Simulation summary

Compound	Space group	Case	Method	Remark	Result
CaZnO2	P3121	p-type transport	r²SCAN + spin-orbit coupling	The holes are so heavy that they may hop rather than move in bands, which the calculation assumes	Seebeck coefficient at 900 K (doping 1e+18 per cm³) 888 μV/K; Seebeck coefficient at 900 K (doping 1e+19 per cm³) 690 μV/K; Seebeck coefficient at 900 K (doping 1e+20 per cm³) 491 μV/K; Seebeck coefficient at 900 K (doping 1e+21 per cm³) 293 μV/K
ZnCl2	I-42d	electrons	r²SCAN + spin-orbit coupling	-	Seebeck coefficient at 900 K (doping 1e+18 per cm³) -533 μV/K; Seebeck coefficient at 900 K (doping 1e+19 per cm³) -336 μV/K; Seebeck coefficient at 900 K (doping 1e+20 per cm³) -155 μV/K
ScAlCO	R-3m	n-type carriers	HSE06 + spin-orbit coupling	-	Seebeck coefficient at 900 K (doping 1e+18 per cm³) -666 μV/K; Seebeck coefficient at 900 K (doping 1e+19 per cm³) -490 μV/K; Seebeck coefficient at 900 K (doping 1e+20 per cm³) -294 μV/K; Seebeck coefficient at 900 K (doping 1e+21 per cm³) -108 μV/K
Ca3B2S6	C2/c	p-type transport	r²SCAN + spin-orbit coupling	-	Seebeck coefficient at 900 K (doping 1e+18 per cm³) 733 μV/K; Seebeck coefficient at 900 K (doping 1e+19 per cm³) 534 μV/K; Seebeck coefficient at 900 K (doping 1e+20 per cm³) 336 μV/K; Seebeck coefficient at 900 K (doping 1e+21 per cm³) 139 μV/K
Ba5PtSe4	I4/mmm	n-type carriers	r²SCAN + spin-orbit coupling	-	Seebeck coefficient at 900 K (doping 1e+18 per cm³) -566 μV/K; Seebeck coefficient at 900 K (doping 1e+19 per cm³) -368 μV/K; Seebeck coefficient at 900 K (doping 1e+20 per cm³) -172 μV/K
Ag2HgSiSeS3	Cm	n-type carriers	HSE06 + spin-orbit coupling	-	Seebeck coefficient at 900 K (doping 1e+18 per cm³) -440 μV/K; Seebeck coefficient at 900 K (doping 1e+19 per cm³) -249 μV/K; Seebeck coefficient at 900 K (doping 1e+20 per cm³) -106 μV/K
BaMg5Si3	Cmcm	p-type transport	HSE06 + spin-orbit coupling	-	Seebeck coefficient at 900 K (doping 1e+18 per cm³) -4 μV/K; Seebeck coefficient at 900 K (doping 1e+19 per cm³) 12 μV/K; Seebeck coefficient at 900 K (doping 1e+20 per cm³) 123 μV/K; Seebeck coefficient at 900 K (doping 1e+21 per cm³) 86 μV/K
rocksalt ScAs	-	p-type transport	HSE06 + spin-orbit coupling	-	Seebeck coefficient at 900 K (doping 1e+18 per cm³) -15 μV/K; Seebeck coefficient at 900 K (doping 1e+19 per cm³) -15 μV/K; Seebeck coefficient at 900 K (doping 1e+20 per cm³) -13 μV/K; Seebeck coefficient at 900 K (doping 1e+21 per cm³) 5 μV/K
ordered Ga0.875Al0.125Sb	F-43m	n-type carriers	r²SCAN + spin-orbit coupling	The undoped crystal's own electrons and holes change the coefficient by 10 μV/K or more up to 10¹⁸ per cm³ at 600 K and up to 10¹⁹ at 900 K, and the second set's often at heavier doping and lower temperature too. Those values hang on the gap, and on giving electrons and holes the same relaxation time. r2SCAN usually makes a gap too narrow. HSE06 gives these bands a gap of 0.76 eV	Seebeck coefficient at 900 K (doping 1e+18 per cm³) -242 μV/K; Seebeck coefficient at 900 K (doping 1e+19 per cm³) -322 μV/K; Seebeck coefficient at 900 K (doping 1e+20 per cm³) -180 μV/K
Sr2BiVO6	Cmc21	holes	r²SCAN + spin-orbit coupling	-	Seebeck coefficient at 900 K (doping 1e+18 per cm³) 774 μV/K; Seebeck coefficient at 900 K (doping 1e+19 per cm³) 575 μV/K; Seebeck coefficient at 900 K (doping 1e+20 per cm³) 376 μV/K; Seebeck coefficient at 900 K (doping 1e+21 per cm³) 173 μV/K
Ca2Nb2O7	P21	electrons	r²SCAN + spin-orbit coupling	-	Seebeck coefficient at 900 K (doping 1e+18 per cm³) -724 μV/K; Seebeck coefficient at 900 K (doping 1e+19 per cm³) -526 μV/K; Seebeck coefficient at 900 K (doping 1e+20 per cm³) -329 μV/K; Seebeck coefficient at 900 K (doping 1e+21 per cm³) -145 μV/K
KGeON	Pca21	electrons	HSE06 + spin-orbit coupling	-	Seebeck coefficient at 900 K (doping 1e+18 per cm³) -509 μV/K; Seebeck coefficient at 900 K (doping 1e+19 per cm³) -313 μV/K; Seebeck coefficient at 900 K (doping 1e+20 per cm³) -137 μV/K
VSbO5	C2/c	n-type carriers	r²SCAN + spin-orbit coupling	-	Seebeck coefficient at 900 K (doping 1e+18 per cm³) -674 μV/K; Seebeck coefficient at 900 K (doping 1e+19 per cm³) -476 μV/K; Seebeck coefficient at 900 K (doping 1e+20 per cm³) -280 μV/K; Seebeck coefficient at 900 K (doping 1e+21 per cm³) -106 μV/K
In2SiF6	Fmmm	n-type carriers	r²SCAN + spin-orbit coupling	-	Seebeck coefficient at 900 K (doping 1e+18 per cm³) -676 μV/K; Seebeck coefficient at 900 K (doping 1e+19 per cm³) -478 μV/K; Seebeck coefficient at 900 K (doping 1e+20 per cm³) -284 μV/K; Seebeck coefficient at 900 K (doping 1e+21 per cm³) -122 μV/K
BaPtSi	P213	p-type transport	r²SCAN + spin-orbit coupling	The undoped crystal's own electrons and holes change the coefficient by 10 μV/K or more up to 10²¹ per cm³ at 300 K, up to 10²¹ at 600 K and up to 10²¹ at 900 K, and the second set's often at heavier doping and lower temperature too. Those values hang on the overlap, and on giving electrons and holes the same relaxation time. HSE06 gives these bands no gap	Seebeck coefficient at 900 K (doping 1e+18 per cm³) 14 μV/K; Seebeck coefficient at 900 K (doping 1e+19 per cm³) 14 μV/K; Seebeck coefficient at 900 K (doping 1e+20 per cm³) 15 μV/K; Seebeck coefficient at 900 K (doping 1e+21 per cm³) 18 μV/K
La2MgPtO6	R-3	electrons	HSE06 + spin-orbit coupling	-	Seebeck coefficient at 900 K (doping 1e+18 per cm³) -775 μV/K; Seebeck coefficient at 900 K (doping 1e+19 per cm³) -576 μV/K; Seebeck coefficient at 900 K (doping 1e+20 per cm³) -378 μV/K; Seebeck coefficient at 900 K (doping 1e+21 per cm³) -185 μV/K
Cd(OH)Cl	P63mc	p-type transport	r²SCAN + spin-orbit coupling	-	Seebeck coefficient at 900 K (doping 1e+18 per cm³) 868 μV/K; Seebeck coefficient at 900 K (doping 1e+19 per cm³) 670 μV/K; Seebeck coefficient at 900 K (doping 1e+20 per cm³) 471 μV/K; Seebeck coefficient at 900 K (doping 1e+21 per cm³) 273 μV/K
CaRh2Si2	I4/mmm	n-type carriers	r²SCAN + spin-orbit coupling	The undoped crystal's own electrons and holes change the coefficient by 10 μV/K or more up to 10²¹ per cm³ at 300 K, up to 10²¹ at 600 K and up to 10²¹ at 900 K, and the second set's often at heavier doping and lower temperature too. Those values, of which some even have their sign reversed, hang on the overlap, and on giving electrons and holes the same relaxation time. HSE06 gives these bands no gap	Seebeck coefficient at 900 K (doping 1e+18 per cm³) 0 μV/K; Seebeck coefficient at 900 K (doping 1e+19 per cm³) 0 μV/K; Seebeck coefficient at 900 K (doping 1e+20 per cm³) 0 μV/K; Seebeck coefficient at 900 K (doping 1e+21 per cm³) 1 μV/K
MoTe2	P-6m2	p-type transport	HSE06 + spin-orbit coupling	-	Seebeck coefficient at 900 K (doping 1e+18 per cm³) 602 μV/K; Seebeck coefficient at 900 K (doping 1e+19 per cm³) 508 μV/K; Seebeck coefficient at 900 K (doping 1e+20 per cm³) 316 μV/K; Seebeck coefficient at 900 K (doping 1e+21 per cm³) 149 μV/K
CdZnO2	Pna21	electrons	HSE06 + spin-orbit coupling	-	Seebeck coefficient at 900 K (doping 1e+18 per cm³) -438 μV/K; Seebeck coefficient at 900 K (doping 1e+19 per cm³) -246 μV/K; Seebeck coefficient at 900 K (doping 1e+20 per cm³) -93 μV/K
RhSb3	Im-3	n-type carriers	r²SCAN + spin-orbit coupling	The undoped crystal's own electrons and holes change the coefficient by 10 μV/K or more up to 10¹⁹ per cm³ at 300 K, up to 10²⁰ at 600 K and up to 10²⁰ at 900 K, and the second set's often at heavier doping and lower temperature too. Those values, of which some even have their sign reversed, hang on the gap, and on giving electrons and holes the same relaxation time. HSE06 gives these bands a gap of 0.09 eV	Seebeck coefficient at 900 K (doping 1e+18 per cm³) 32 μV/K; Seebeck coefficient at 900 K (doping 1e+19 per cm³) 4 μV/K; Seebeck coefficient at 900 K (doping 1e+20 per cm³) -194 μV/K; Seebeck coefficient at 900 K (doping 1e+21 per cm³) -153 μV/K
Sc2SeS2	Immm	n-type carriers	HSE06 + spin-orbit coupling	-	Seebeck coefficient at 900 K (doping 1e+18 per cm³) -683 μV/K; Seebeck coefficient at 900 K (doping 1e+19 per cm³) -486 μV/K; Seebeck coefficient at 900 K (doping 1e+20 per cm³) -301 μV/K; Seebeck coefficient at 900 K (doping 1e+21 per cm³) -148 μV/K
Al6C3N2	R-3m	n-type carriers	HSE06 + spin-orbit coupling	-	Seebeck coefficient at 900 K (doping 1e+18 per cm³) -185 μV/K; Seebeck coefficient at 900 K (doping 1e+19 per cm³) -211 μV/K; Seebeck coefficient at 900 K (doping 1e+20 per cm³) -225 μV/K; Seebeck coefficient at 900 K (doping 1e+21 per cm³) -62 μV/K
Ba2NdBiO6	C2/m	n-type carriers	HSE06	-	Seebeck coefficient at 900 K (doping 1e+18 per cm³) -587 μV/K; Seebeck coefficient at 900 K (doping 1e+19 per cm³) -392 μV/K; Seebeck coefficient at 900 K (doping 1e+20 per cm³) -218 μV/K; Seebeck coefficient at 900 K (doping 1e+21 per cm³) -92 μV/K
La2YInO6	P21/c	n-type carriers	r²SCAN + spin-orbit coupling	-	Seebeck coefficient at 900 K (doping 1e+18 per cm³) -636 μV/K; Seebeck coefficient at 900 K (doping 1e+19 per cm³) -439 μV/K; Seebeck coefficient at 900 K (doping 1e+20 per cm³) -252 μV/K; Seebeck coefficient at 900 K (doping 1e+21 per cm³) -109 μV/K
YSbSe3	P21/m	n-type carriers	r²SCAN + spin-orbit coupling	The undoped crystal's own electrons and holes change the coefficient by 10 μV/K or more up to 10¹⁸ per cm³ at 900 K, and the second set's often at heavier doping and lower temperature too. Those values hang on the gap, and on giving electrons and holes the same relaxation time. r2SCAN usually makes a gap too narrow. HSE06 gives these bands a gap of 1.27 eV	Seebeck coefficient at 900 K (doping 1e+18 per cm³) -565 μV/K; Seebeck coefficient at 900 K (doping 1e+19 per cm³) -406 μV/K; Seebeck coefficient at 900 K (doping 1e+20 per cm³) -211 μV/K; Seebeck coefficient at 900 K (doping 1e+21 per cm³) -63 μV/K
KAlF4	P21/m	p-type transport	HSE06 + spin-orbit coupling	The holes are so heavy that they may hop rather than move in bands, which the calculation assumes	Seebeck coefficient at 900 K (doping 1e+18 per cm³) 867 μV/K; Seebeck coefficient at 900 K (doping 1e+19 per cm³) 669 μV/K; Seebeck coefficient at 900 K (doping 1e+20 per cm³) 470 μV/K; Seebeck coefficient at 900 K (doping 1e+21 per cm³) 271 μV/K
BaPt(PO4)2	C2/m	n-type carriers	r²SCAN + spin-orbit coupling	-	Seebeck coefficient at 900 K (doping 1e+18 per cm³) -783 μV/K; Seebeck coefficient at 900 K (doping 1e+19 per cm³) -585 μV/K; Seebeck coefficient at 900 K (doping 1e+20 per cm³) -386 μV/K; Seebeck coefficient at 900 K (doping 1e+21 per cm³) -185 μV/K
LuAlO3	I4/mcm	n-type carriers	r²SCAN + spin-orbit coupling	-	Seebeck coefficient at 900 K (doping 1e+18 per cm³) -594 μV/K; Seebeck coefficient at 900 K (doping 1e+19 per cm³) -396 μV/K; Seebeck coefficient at 900 K (doping 1e+20 per cm³) -206 μV/K; Seebeck coefficient at 900 K (doping 1e+21 per cm³) -64 μV/K
ZnIn2Se3S	P1	p-type transport	HSE06 + spin-orbit coupling	-	Seebeck coefficient at 900 K (doping 1e+18 per cm³) 687 μV/K; Seebeck coefficient at 900 K (doping 1e+19 per cm³) 489 μV/K; Seebeck coefficient at 900 K (doping 1e+20 per cm³) 300 μV/K; Seebeck coefficient at 900 K (doping 1e+21 per cm³) 140 μV/K
Sc2Rh5AlB2	P4/mbm	p-type transport	r²SCAN + spin-orbit coupling	The undoped crystal's own electrons and holes change the coefficient by 10 μV/K or more up to 10²¹ per cm³ at 300 K, up to 10²¹ at 600 K and up to 10²¹ at 900 K, and the second set's often at heavier doping and lower temperature too. Those values hang on the overlap, and on giving electrons and holes the same relaxation time. r2SCAN can close a real gap. HSE06 gives these bands no gap	Seebeck coefficient at 900 K (doping 1e+18 per cm³) 28 μV/K; Seebeck coefficient at 900 K (doping 1e+19 per cm³) 28 μV/K; Seebeck coefficient at 900 K (doping 1e+20 per cm³) 29 μV/K; Seebeck coefficient at 900 K (doping 1e+21 per cm³) 31 μV/K
cubic SrSnO3	Pm-3m	electrons	r²SCAN + spin-orbit coupling	-	Seebeck coefficient at 900 K (doping 1e+18 per cm³) -448 μV/K; Seebeck coefficient at 900 K (doping 1e+19 per cm³) -255 μV/K; Seebeck coefficient at 900 K (doping 1e+20 per cm³) -95 μV/K